Calculated properties

C10H7BF2N2O2 in P-1
functional: r²SCAN+rVV10 shifted to the HSE06 gap
V_d: 9.0

F4K2O2Ru in C2/m, monoclinic
functional: r²SCAN shifted to the HSE06 gap
V_d: 18

FrCl4 in P1
functional: r²SCAN+rVV10 shifted to the HSE06 gap
V_d: 5.6

C16H13BrO2 in P2_1, monoclinic
functional: r²SCAN+rVV10 shifted to the HSE06 gap
V_d: 9.7

F8MgPd2 in C2/m, monoclinic
functional: r²SCAN shifted to the HSE06 gap
V_d: 7.1

C13H12F3N5 in P-1, triclinic
functional: r²SCAN+rVV10 shifted to the HSE06 gap
V_d: 12

C19H14F3N3 in P-1, triclinic
functional: r²SCAN+rVV10 shifted to the HSE06 gap
V_d: 7.4

C7H8N2O2 in P-1, triclinic
functional: r²SCAN+rVV10 shifted to the HSE06 gap
V_d: 11

F4Sr in C2/m, monoclinic
functional: r²SCAN shifted to the HSE06 gap
V_d: 9.2

NaCa4F10 in C2/m
functional: r²SCAN shifted to the HSE06 gap
V_d: 4.7

C17H11Cl2N3O in P-1
functional: r²SCAN+rVV10 shifted to the HSE06 gap
V_d: 8.4

BrClCs in I4/mmm, tetragonal
functional: r²SCAN+rVV10 shifted to the HSE06 gap
V_d: 6.9